- F-decorated V_O near the interface between amorphous Al2O3 and the (-201) face of β-Ga2O3, 3.1 Å into the amorphous Al2O3 from interface 1: r²SCAN (remark: one site in one model; not checked against measurements) binding energy Eb referenced to an isolated F atom, positive for a bound state, with the defect charge unchanged at +1 7.61 eV
- nitrogen dangling bond with two Ga neighbours and one Al neighbour plus an added F atom, near the interface of Si3N4 grown on the polar faces of Al0.25Ga0.75N, 1.1 Å into the Al0.25Ga0.75N from interface 2, the N face, (000-1), of Al0.25Ga0.75N against Si3N4: r²SCAN (remark: one site in one model; the site was built around H, so may be tight; a lower structure may be missing; the passivant doesn't stay bonded at the defect; the defect moves or rebonds away from this site; not checked against measurements) binding energy Eb referenced to an isolated F atom, positive for a bound state, with the defect charge unchanged at -1 2.37 eV, fluorine binding energy referenced to the isolated atom (Fermi energy at the center of the Al0.25Ga0.75N bandgap, positive if favorable) 2.37 eV, F binding energy Eb (free-atom reference, positive if bound, EF at the Al0.25Ga0.75N CBM) 3.77 eV
- a C dangling bond (backed by three Si) with added F near the interface of SiO2 on 4H-SiC(11-20), 0.9 Å into the 4H-SiC from interface 2: r²SCAN (remark: one site in one model; the site was built around H, so may be tight; a lower structure may be missing; the passivant doesn't stay bonded at the defect; the defect moves or rebonds away from this site; its depth differs with its charge; not checked against measurements) binding energy Eb referenced to an isolated F atom, positive for a bound state, with the defect charge unchanged at -1 3.55 eV, F binding energy Eb (free-atom reference, positive if bound, EF at 4H-SiC midgap) 3.28 eV
- an O vacancy with added F near the interface of monoclinic HfO2(001) on amorphous SiO2, 0.7 Å into the monoclinic HfO2 from interface 1: HISS (remark: one site in one model; not checked against measurements) binding energy Eb referenced to an isolated F atom, positive for a bound state, with the defect charge unchanged at +1 6.98 eV, binding energy (positive if bound) relative to a free F atom (Fermi level at the VBM of monoclinic HfO2) 2.51 eV, binding energy (positive if bound) relative to a free F atom (Fermi level at mid-gap of monoclinic HfO2) 5.77 eV
- •N≡Ga3 dangling bond with an added F, near the interface of SiO2 on polar-face GaN, 1.1 Å into the GaN from interface 2, the N face, (000-1), of GaN against SiO2: r²SCAN (remark: one site in one model; the site was built around H, so may be tight; a lower structure may be missing; the passivant doesn't stay bonded at the defect; the defect moves or rebonds away from this site; not checked against measurements) binding energy Eb referenced to an isolated F atom, positive for a bound state, with the defect charge unchanged at -1 1.71 eV, F binding energy Eb (free-atom reference, positive if bound, EF at the GaN CBM) 2.25 eV
- O vacancy with added F near the interface of Al2O3 on InP(001) terminated by In, 0.1 Å into the amorphous Al2O3 from interface 1, the upper cation-terminated (001) face of InP against Al2O3: HSE06 (remark: one site in one model; includes a wider rearrangement of the stack; a lower structure may be missing; not checked against measurements) Eb vs. free F atom (EF = EV of InP, positive when bound) 6.25 eV
- near-interface N_O plus F in an a-Al2O3/a-InGaZnO4 stack, 0.2 Å into the amorphous InGaZnO4 from interface 1: HISS (remark: one site in one model; its depth differs with its charge; not checked against measurements) binding energy Eb referenced to an isolated F atom, positive for a bound state, with the defect charge unchanged at +1 4.05 eV, binding energy Eb referenced to an isolated F atom, positive for a bound state, with the defect charge unchanged at 0 3.89 eV, binding energy Eb referenced to an isolated F atom, positive for a bound state, with the defect charge unchanged at -1 4.09 eV, F binding energy with EF at the conduction band edge of a-InGaZnO4 (free-atom reference, positive = bound) 4.60 eV